Simulation summary

formula  space group  system  functional  remark  result
rhombohedral KRhSe2  R-3m, #166  uniaxial strain ∥ [0001]: -2%  DFT-r2SCAN  -  mh* (harmonic average over directions) 1.209 m₀; strain-induced change in total energy 1.829 meV per atom; uniaxial stress (tension positive) -1.185 GPa
cubic FeCu7  Fm-3m, #225  -  DFT-PBEsol  -  ρ 9.022 g cm⁻³; mean NN distance 2.535 Å; lattice parameter a 7.170 Å; mean bond length between the Cu site and its 12 nearest neighbours 2.535 Å
monoclinic Pb4Sn3S6Se  Cm, #8  at 4 GPa  DFT-PBEsol  -  volume per atom 23.7 A^3/atom
rhombohedral ordered Cd0.2Hg0.4Zn0.4Se  R3m, #160  R3m ordering, 12% unlike pairs  DFT (LDA)  doubtful: it includes the strain energy of another functional's geometry  energy per atom referenced to the R3m-ordered phase with 0% unlike pairs -0.082 meV per atom
Ta6NiAl  Pm-3  -  DFT-PBEsol  -  E_f -0.07 eV atom⁻¹
cubic U3ReO12  Im-3m, #229  under biaxial strain of +2.25% in the (110) plane  DFT-r2SCAN  doubtful: the cells may be in different spin or electronic states, so their differences needn't come from the stated change  maximum site-projected spin moment 0.885 μ_B; strain-induced change in total energy -0.439 meV per atom
trigonal MoMnGaC  P-3m1, #164  -  HISS  doubtful  volume per atom 12.8 A^3/atom
trigonal AlIn2N2P  P3m1, #156  applied [11-20]–[1-100] shear of +1.12%  DFT-HSE06  -  density of states within about 0.2 eV of the Fermi energy 0.061 states/eV per atom
trigonal Cd3Zn3SSe5  P3m1, #156  -  vdW-DF-cx  -  mh* (harmonic average over directions) 0.279 m₀
monoclinic C4H10N4O2  P21/c, #14  applied [010]–[001] shear of +5.4%  HSE06+D3  -  calculated bandgap energy 5.75 eV
tetragonal Al2SnTe  I-42d, #122  lattice fixed to that of Al2SnSe  TM  -  calculated minimum direct energy gap 0.957 eV
monoclinic Co3PtNi4  Cm, #8  -  EAM (force field)  -  polycrystalline shear modulus in the Voigt-Reuss-Hill approximation 67.51 GPa; Young's modulus (Voigt–Reuss–Hill average) 180.7 GPa; polycrystalline Poisson's ratio ν (Hill average) 0.338; polycrystalline P-wave velocity 4.984 km/s; speed of sound (shear waves, polycrystal) 2.465 km/s; Debye temperature ΘD from the average sound velocity 366.7 K
MnZnS2  P3m1  spins alternating (10-11) planes  DFT-HSE06  -  calculated bandgap energy 3.19 eV
triclinic PbCd3Se2S2  P1, #1  P1 ordering, 68% unlike pairs  DFT-r2SCAN  -  electron effective mass 0.49 m₀
rhombohedral In4Al3NAs6  R3m, #160  -  PET-OMat-S (machine-learned potential)  without LO-TO splitting  ω_max(Γ) 488 cm-1
tetragonal Sr6AgIn  I4/mmm, #139  -  DFT-r2SCAN  -  E_f -0.20 eV atom⁻¹
BaAgN  C2/c  -1.2% uniaxial strain along [010]  DFT-r2SCAN  -  volume per atom 22.7 A^3/atom
monoclinic C4H4N8O2  P21/c, #14  -  HSE06+D3  -  calculated bandgap energy 3.48 eV
orthorhombic Ta5WCo6  Immm, #71  -  DFT-r2SCAN  doubtful: a missing or small moment may come from starting with too little spin, or none  volume per atom 13.8 A^3/atom
trigonal FeCo9Pt2  P3m1, #156  under biaxial strain of +1% in the (11-20) plane  TM  -  density of states within about 0.4 eV of the Fermi energy 0.890 states/eV per atom; spin polarization ratio near the Fermi energy -62.52 %; maximum site-projected spin moment 2.724 μ_B
trigonal ordered Mg0.125Cd0.5Zn0.375S  P3m1, #156  -  GW (G₀W₀@PBE)  -  calculated bandgap energy 2.17 eV
Ta3Ni  Pm-3n  -  PET-OMat-S (machine-learned potential)  -  polycrystalline P-wave velocity 4.421 km/s; speed of sound (shear waves, polycrystal) 2.277 km/s; Debye temperature ΘD from the average sound velocity 298.5 K
tetragonal BaAl2ZrO6  P4/mmm, #123  -  GW (G₀W₀@r2SCAN)  -  calculated bandgap energy 3.03 eV
tetragonal Na2MnSnSe4  I-4, #82  under uniaxial strain of +2.4% in the [001] direction, other dimensions fixed  DFT-r2SCAN  -  total magnetic moment per atom 0.00 μB per atom
tetragonal lithium iron(III) oxide (LiFeO2)  I41/amd, #141  AFM ↑↓↑↓  DFT-PBEsol  -  density of states within about 0.4 eV of the Fermi energy 0.834 states/eV per atom
monoclinic Cu3Ag3Sn2In2  Pm, #6  -  DFT (LDA)  -  volume per atom 17.9 A^3/atom
hexagonal Ba2Cu2BiAs  P-6m2, #187  P-6m2 ordering, 50% unlike pairs  SOGGA  doubtful: it includes the strain energy of another functional's geometry  energy per atom referenced to the P-6m2-ordered phase with 0% unlike pairs -14.80 meV per atom
COS  R3m  at 3 GPa  HSE06+D3  -  calculated bandgap energy 5.63 eV
monoclinic CuV3O8  C2/m, #12  under biaxial strain of +1% in the (010) plane  r2SCAN+D3(BJ)  doubtful: the result may have an error that comes from the set-up or the analysis  total magnetic moment per atom 0.15 μB per atom
rhombohedral InGa4As3Bi2  R3m, #160  -  DFT-r2SCAN  -  E_f -0.21 eV atom⁻¹
monoclinic Nb2Mo5  C2/m, #12  -  DFT-r2SCAN  -  E_f -0.10 eV atom⁻¹
TiNb4  I4/m  -  PET-MAD-S 1.6 (machine-learned potential)  without LO-TO splitting  ω_max(Γ) 199 cm-1